Calculated properties

DFT-PBEsol gives AlB₂N₂P (#119) a bulk modulus of 217 GPa.
PET-OMAD-S (machine-learned potential) predicts that yttrium lead sulfide (YPb₃S₄) (#221) has a bulk modulus of 62 GPa.
PET-OMAD-S (machine-learned potential) predicts that lutetium nickel borocarbide (LuNi₂B₂C) (#139) has a bulk modulus of 192 GPa.
PET-OMAD-S (machine-learned potential) gives rock-salt SnSb (Fm-3m) a bulk modulus of 55 GPa.
DFT-PBEsol predicts that CsCl-type CsBr (Pm-3m) has a bulk modulus of 16 GPa. Experiment gives it a bulk modulus of 15.93 GPa (CsCl structure, 293 K, adiabatic, ultrasonic pulse).
PET-OMAD-S (machine-learned potential) gives antifluorite magnesium plumbide a bulk modulus of 39 GPa. In experiments on Mg2Pb (Fm-3m), the bulk modulus is 38.6 GPa (Voigt average from measured stiffnesses).
DFT-r2SCAN predicts that BLaNV (#129) (remark: doubtful) has a bulk modulus of 144 GPa.
DFT-PBEsol gives antifluorite sodium selenide (-1% biaxial strain parallel to (110)) a bulk modulus of 27 GPa.